{"formula": "Cu2CdSiSTe2Se", "sg": "Cm", "case": "+1.2% shear strain between [100] and [010]", "xc": "HSE06", "calculated direct band gap [eV]": 1.271, "strain energy [meV atom⁻¹]": 0.180, "shearing stress [GPa]": 0.193}
{"formula": "indium aluminum antimonide (InAl3Sb4)", "sg": "No. 156", "case": "(11-20) in-plane biaxial strain of +2%", "xc": "PBE0", "calculated direct band gap [eV]": 1.776, "strain energy [meV atom⁻¹]": 8.416, "mean in-plane normal stress in the tension-positive convention [GPa]": 2.162}
{"formula": "Al1 B5 N6", "sg": "No. 156", "case": "at a pressure of 5 GPa", "xc": "DD-RSH-CAM", "calculated direct band gap [eV]": 7.211}
{"formula": "Ag2 Si1 Te4 Zn1", "sg": "No. 82", "case": "at the lattice parameters of Ag2ZnTiTe4", "xc": "AM05", "calculated direct band gap [eV]": 0.555}